Simulation summary

According to PBEsol ΔSCF on r2SCAN+rVV10 geometries, a C atom (bonded to 2 O and C, and to W of the surface) of intact adsorbed CF3COOH on pristine W(110) (coverage 0.88 per nm²) (remark: its lab check passed, but had no case like this) has a C 1s core-level binding energy relative to EF (calibrated against one experimental peak) of 286.94 eV.
At the PBEsol ΔSCF on r2SCAN+rVV10 geometries level, a C atom (in C2H6N; bonded to 3 H and N; one of 2 alike) of reacted Zr(NMe2)4 (split into C6H18FN3Zr (with F from the slab, with no bond to the surface) and C2H6N (on Si)) on β-Si3N4(0001) slab with 6.0 F and 6.0 NH per nm² on its surface (coverage 0.67 per nm²) (remark: its lab check passed, but had no case like this; other products may be lower) shows a C 1s core-level binding energy (CLBE, from the surface's pre-adsorption vacuum level, aligned to one measured peak) of 290.74 eV.
At the r2SCAN ΔSCF on r2SCAN+rVV10 geometries level, a C atom (bonded to H and 2 N; C-N 1.33 to 1.34 Å) of intact adsorbed 1,2,4-triazole on hydroxylated monoclinic ZrO2(-111), with 4.5 bridging OH per nm² (coverage 0.75 per nm²) (remark: its lab check passed, but had no case like this) shows a C 1s core-level binding energy (CLBE, from the surface's pre-adsorption vacuum level, aligned to one measured peak) of 291.78 eV.
According to HSE06 ΔSCF on r2SCAN+rVV10 geometries, a C atom (in C4F5; bonded to C and F, and to O of the surface) of reacted hexafluorobutadiene (split into F (on Hf) and C4F5 (on O)) on hydroxylated m-HfO2(-111) with 2.3 terminal OH, 2.3 bridging OH and 2.3 H2O per nm² (coverage 0.76 per nm²) (remark: its lab check passed, but had no case like this; other products may be lower) has a C 1s core-level binding energy (CLBE, from the surface's pre-adsorption vacuum level, aligned to one measured peak) of 293.42 eV.
According to HSE06 ΔSCF on r2SCAN+rVV10 geometries, a C atom (in a molecule with no bond to the surface; bonded to 2 H and 2 C; one of 2 alike) of intact adsorbed 3-hexyne on hydroxylated α-Al2O3(0001) (15.3 bridging OH/nm²) (coverage 0.73 per nm²) has a C 1s core-level binding energy (CLBE, from the surface's pre-adsorption vacuum level, aligned to one measured peak) of 290.25 eV.
At the r2SCAN ΔSCF on r2SCAN+rVV10 geometries level, a C atom (in a molecule with no bond to the surface; bonded to H, N and 2 C; one of 2 alike) of intact adsorbed SiH3(NiPr2) on pristine Rh(111) (coverage 1.01 per nm²) (remark: its lab check passed, but had no case like this; at best metastable, as a reacted form is lower) shows a C 1s core-level binding energy relative to EF (calibrated against one experimental peak) of 285.08 eV.
According to r2SCAN ΔSCF on r2SCAN+rVV10 geometries, a C atom (in C6H15InN; bonded to 2 H, N and C) of the adsorbed product of the step O-H* + InMe2(dmp) → O-InMe(dmp)* + CH4 (dmp = 3-dimethylaminopropyl) on hydroxylated (0001) slab of wurtzite ZnO (bridging OH: 5.6 nm⁻²) (coverage 0.92 per nm²) (remark: its lab check passed, but had no case like this; the slab has an unscreened polarization field; the slab's own field lowers the top's lines by roughly 0.2 eV against the substrate's; the product may have lower forms) has a C 1s core-level binding energy (CLBE, from the surface's pre-adsorption vacuum level, aligned to one measured peak) of 289.37 eV.
At the r2SCAN ΔSCF on r2SCAN+rVV10 geometries level, a C atom (bonded to H and 2 O) of intact adsorbed HCOOH on hydroxylated β-Ga2O3(010), with 5.8 terminal OH and 5.8 bridging OH per nm² (coverage 0.73 per nm²) (remark: its lab check passed, but had no case like this; partly dissociated, with a bond stretched by over 18%; at best metastable, as a reacted form is lower; less sure, as electrons probably drifted into a level that the hole pulls down) shows a C 1s core-level binding energy (CLBE, from the surface's pre-adsorption vacuum level, aligned to one measured peak) of 294.32 eV.
At the PBEsol ΔSCF on r2SCAN+rVV10 geometries level, a C atom (bonded to 2 H and 2 C; one of 5 alike) of intact adsorbed (1,5-cyclooctadiene)(ethylcyclopentadienyl)iridium on pristine Ir(111) (coverage 0.63 per nm²) (remark: its lab check passed, but had no case like this; partly dissociated, with a bond stretched by over 18%) shows a C 1s core-level binding energy relative to EF (calibrated against one experimental peak) of 284.10 eV.
According to r2SCAN ΔSCF on r2SCAN+rVV10 geometries, a C atom (in C2H7O3Si; bonded to 3 H and Si; one of 2 alike) of the adsorbed product of the step O-SiHMe2* + O3 → O-SiMe2(OOOH)* (earlier: SiH2Me2 binds at O-H and loses H as H2) on SiO2(101) (α-cristobalite, single SiOH: 4.9 nm⁻²) (coverage 0.61 per nm²) (remark: its lab check passed, but had no case like this; the product may have lower forms) has a C 1s core-level binding energy (CLBE, from the surface's pre-adsorption vacuum level, aligned to one measured peak) of 289.72 eV.
According to PBEsol ΔSCF on r2SCAN+rVV10 geometries, a C atom (in CHO; bonded to H and O, and to O of the surface) of reacted CO (turned into CHO2 (with OH from the slab, on Ge)) on Ge(100)-(2×1):H,OH with one of each on every dimer and all OH along the same edge of the row (coverage 0.78 per nm²) (remark: other products may be lower; less sure, as electrons probably drifted into a level that the hole pulls down) has a C 1s core-level binding energy (CLBE, from the surface's pre-adsorption vacuum level, aligned to one measured peak) of 292.50 eV.
According to r2SCAN ΔSCF on r2SCAN+rVV10 geometries, a C atom (bonded to H and 2 C; one of 2 alike) of intact adsorbed CoCp2 on pristine Co(0001) (coverage 1.19 per nm²) (remark: its lab check passed, but had no case like this; partly dissociated, with a bond stretched by over 18%; at best metastable, as a reacted form is lower) has a C 1s core-level binding energy relative to EF (calibrated against one experimental peak) of 284.12 eV.
According to r2SCAN ΔSCF on r2SCAN+rVV10 geometries, a C atom (in C7H12NOZr; bonded to H, 2 C and Zr; one of 5 alike) of the adsorbed product of the step O-Zr(C5H5)(NMe2)2* + H2O → O-Zr(C5H5)(NMe2)(OH)* + HNMe2 (earlier: ZrCp(NMe2)3 binds at O-H and loses NMe2 as HNMe2) on am-InGaZnO4 with a surface OH concentration of 6.9 per nm² (coverage 0.86 per nm²) (remark: its lab check passed, but had no case like this; one small patch, and a learned potential made the glass; the surface is metastable, as it has a lower form; the product may have lower forms) has a C 1s core-level binding energy (CLBE, from the surface's pre-adsorption vacuum level, aligned to one measured peak) of 289.15 eV.
At the RPBE ΔSCF on r2SCAN+rVV10 geometries level, a C atom (bonded to 2 H and C, and to Ta of the surface; one of 2 alike) of intact adsorbed C2H4 on clean cubic TaN(100) in a distorted geometry (coverage 0.65 per nm²) (remark: its lab check passed, but had no case like this; the thin slab distorts; the surface is metastable, as it has a lower form; the slab is probably too thin, so it may be 0.4 eV off) shows a C 1s core-level binding energy relative to EF (calibrated against one experimental peak) of 283.21 eV.
At the HSE06 ΔSCF on r2SCAN+rVV10 geometries level, a C atom (bonded to 3 H and Al; one of 3 alike) of intact adsorbed AlMe3 on OH-covered 4H-SiC (0001) face (one OH per topmost silicon atom) (coverage 1.02 per nm²) (remark: its lab check passed, but had no case like this; an idealized termination) shows a C 1s core-level binding energy (CLBE, from the surface's pre-adsorption vacuum level, aligned to one measured peak) of 287.62 eV and a C 1s binding energy shift relative to the substrate peak of -0.23 eV.
According to HSE06 ΔSCF on r2SCAN+rVV10 geometries, a C atom (in C2H3O2; bonded to 2 O and C) of reacted acetic acid (split into C2H3O2 (on In) and H (on O)) on hydroxylated bixbyite In2O3(111) surface with 3.4 bridging OH groups per nm² (coverage 0.56 per nm²) (remark: other products may be lower; less sure, as electrons probably drifted into a level that the hole pulls down) has a C 1s core-level binding energy (CLBE, from the surface's pre-adsorption vacuum level, aligned to one measured peak) of 293.35 eV.
According to PBEsol ΔSCF on r2SCAN+rVV10 geometries, a C atom (in C6H18N3Ti; bonded to 3 H and N; one of 6 alike) of reacted Ti(NMe2)4 (split into C6H18FN3Ti (with F from the slab, with no bond to the surface) and C2H6N (on Si)) on Si(100)-(2×1):F with F–Si–Si–F dimers (coverage 0.85 per nm²) (remark: its lab check passed, but had no case like this; other products may be lower) has a C 1s core-level binding energy (CLBE, from the surface's pre-adsorption vacuum level, aligned to one measured peak) of 291.39 eV.
According to RPBE ΔSCF on r2SCAN+rVV10 geometries, a C atom (bonded to 3 H and N; one of 4 alike) of intact adsorbed Hf(NEtMe)4 on clean TiN(100) (coverage 0.56 per nm²) (remark: its lab check passed, but had no case like this; the hole is probably overscreened in this small cell) has a C 1s core-level binding energy relative to EF (calibrated against one experimental peak) of 286.44 eV.
At the PBEsol ΔSCF on r2SCAN+rVV10 geometries level, a C atom (in C2H5; bonded to 3 H and C; one of 2 alike) of reacted GaEt3 (split into C2H5Ga (on Pt) and 2 × C2H5 (on Pt)) on bare Pt(111) (coverage 0.94 per nm²) (remark: its lab check passed, but had no case like this; other products may be lower) shows a C 1s core-level binding energy relative to EF (calibrated against one experimental peak) of 283.65 eV.
According to RPBE ΔSCF on r2SCAN+rVV10 geometries, a C atom (bonded to 3 H and Al) of intact adsorbed AlMeCl2 on bare Mo(110) (coverage 0.89 per nm²) (remark: its lab check passed, but had no case like this; at best metastable, as a reacted form is lower; a charge-transfer final state, so the main line may lie higher) has a C 1s core-level binding energy relative to EF (calibrated against one experimental peak) of 283.43 eV.
According to HSE06 ΔSCF on r2SCAN+rVV10 geometries, a surface C atom (bonded to H and 3 C; 0.1 Å above the adsorbate-free surface's top heavy atom) beside reacted acetic acid (split into C2H3O2 (on C) and H (on C)) on unpassivated diamond (100) 2×1 with symmetric dimers (coverage 0.99 per nm²) (remark: other products may be lower) has a C 1s core-level binding energy (CLBE, from the surface's pre-adsorption vacuum level, aligned to one measured peak) of 290.31 eV and a C 1s binding energy shift relative to the substrate peak of -0.69 eV.
According to PBEsol ΔSCF on r2SCAN+rVV10 geometries, a C atom (bonded to H and 2 O, and to N of the surface) of intact adsorbed HCOOH on clean GaN(10-10) (coverage 1.01 per nm²) (remark: its lab check passed, but had no case like this; at best metastable, as a reacted form is lower) has a C 1s core-level binding energy (CLBE, from the surface's pre-adsorption vacuum level, aligned to one measured peak) of 292.58 eV.
According to PBEsol ΔSCF on r2SCAN+rVV10 geometries, a C atom (bonded to 3 H and C) of intact adsorbed Si(nPr)(OMe)3 on bare Ru(0001) (coverage 0.63 per nm²) (remark: its lab check passed, but had no case like this) has a C 1s core-level binding energy relative to EF (calibrated against one experimental peak) of 284.38 eV.
According to r2SCAN ΔSCF on r2SCAN+rVV10 geometries, a C atom (in C4H10Ga; bonded to 3 H and C; one of 2 alike) of the adsorbed product of the step O-H* + GaEt3 → O-GaEt2* + C2H6 on hydroxylated rutile SnO2(110), with 4.7 terminal OH and 4.7 bridging OH per nm² (coverage 0.78 per nm²) (remark: its lab check passed, but had no case like this; the product may have lower forms) has a C 1s core-level binding energy (CLBE, from the surface's pre-adsorption vacuum level, aligned to one measured peak) of 289.49 eV.